DFT-r2SCAN predicts that BaSnGe<sub>3</sub>O<sub>9</sub> in P-6c2, #188 has a magnetization M of 0.00 μ_B/atom.
DFT-r2SCAN predicts that BaBr<sub>2</sub>·2H<sub>2</sub>O in P4/nmm, #129 has a magnetization M of 0.00 μ_B/atom.
HSE06+D3 predicts that Zn<sub>2</sub>ZrTiN<sub>4</sub> in Pm, #6 has a magnetization M of 0.00 μ_B/atom.
DFT-r2SCAN gives Sr<sub>2</sub>CuO<sub>2</sub>Br in R-3m, #166 a magnetization M of 0.00 μ_B/atom.